Simulation summary

O2/Rh(111) precovered with hfac at a density of 1.3 nm⁻², 1.57 nm² cell, hfac: hexafluoroacetylacetonate by rev-vdW-DF2 (remark: this method missed its lab check on clean surfaces) → surface binding energy of the adsorbate, Eb (negative if bound) -1.71 eV
ZB GaAs, C-Ga pair (CAs–GaAs), minimum-energy configuration at every charge state by HSE06 hybrid DFT (remark: the spin is unsure) → relaxation volume for q = -1, EF at the VBM -19.0 Å³, relaxation volume for q = -1, EF at the CBM -37.7 Å³, lowest (most negative or least positive) strain derivative of the formation energy among defect orientations, (001) biaxial tension, charge state -1, Fermi level at the valence band maximum 52 meV/%, upper bound over defect orientations of the formation energy change per unit tensile biaxial strain in the (001) plane, charge -1, Fermi level at VBM 121 meV/%, strain sensitivity of the defect formation energy under [110] uniaxial tensile stress, signed minimum over orientations (q = -1, Fermi level at VBM) 26 meV/%, max. dE_f/dε over orientations (uniaxial stress ∥ [110], tensile ε > 0, q = -1, EF = E_VBM) 93 meV/%
2H-MoTe2 (P63/mmc) substitutionally doped with arsenic to 4.1×10²⁰ cm⁻³ (1.56% of the tellurium sites), bulk layered material, ordered neutral dopants, lattice constants fixed at pristine r2SCAN+rVV10 values, SOC neglected by r²SCAN on r²SCAN+rVV10 geometries (remark: not checked against measurements) → ΔE_VBM (doped minus undoped, host cores aligned) 0.081 eV, unfolded weight at the valence band edge Ev 84 %, As contribution to the valence band maximum 3.7 %, VB edge exchange splitting (minority spin minus majority spin) 0.039 eV, CBM shift upon doping, with host-core alignment 0.022 eV, fraction of spectral weight preserved at the conduction band edge 98 %
gaseous MnCp(CO)(NCMe), name: (acetonitrile)(carbonyl)(cyclopentadienyl)manganese by PBE0-D3(BJ)//ωB97X-D3(BJ) (remark: a ground state's spin is unsure) → electronic energy of the S = 2 state relative to the S = 1 state 0.29 eV